{"formula": "β-Si3N4", "case": "(Si(N) + O(i)) complex", "xc": "hybrid DFT (HSE06)", "remark": "Si_N–O_i(+1) can rearrange into a lower defect; the host may rearrange around Si_N–O_i(+1); Si_N–O_i can rearrange into a lower defect", "spin magnetic moment in the +1 charge state [Bohr magnetons]": 0}
{"formula": "tetragonal MoZnSr2O6", "case": "F(O) center, 8h position, fractional coordinates 0.22, 0.3, 0", "xc": "r²SCAN with HSE06 band edges", "remark": "further charges may be stable", "no-phonon line energy for hole trapping by the defect in charge state 0 [eV]": 3.04, "d_FC (hole capture, initial charge state 0) [eV]": 0.80, "average vibrational quantum for hole capture by a center of charge 0 [meV]": 76, "lower bound to the Huang-Rhys S factor for hole capture at a centre in charge state 0": 10.6, "classical energy barrier for hole capture by multiphonon emission at charge 0 [eV]": 1.56, "emission peak energy for radiative hole capture in charge state 0 [eV]": 2.23}
{"formula": "ScNiSr3O6 (010) surface", "sg": "No. 15", "case": "terminated by 2 Sr over 2 O", "xc": "r²SCAN+U", "E_surf [J m-2]": 1.02}
{"formula": "ordered Sr0.5Ca0.5Ge (010) surface", "sg": "No. 26", "case": "terminated by CaGe over SrGe", "xc": "DFT (r2SCAN)", "scalar surface stress ½ Tr f (positive if tensile) [N/m]": 0.1}